Simulation summary

According to r2SCAN+rVV10 on rescaled r2SCAN geometries, the Br–vacancy complex in Rh (Fm-3m) (equilibrium vacancies, 1 bar Br2, compound formation excluded) (remark: not checked against measurements) has a log10 of the equilibrium concentration of dissolved Br in atoms per host atom at 100 °C of -41.4, a log10 of the equilibrium concentration of dissolved Br in atoms per host atom at 400 °C of -24.5 and a log10 of the equilibrium concentration of dissolved Br in atoms per host atom at 800 °C of -16.6.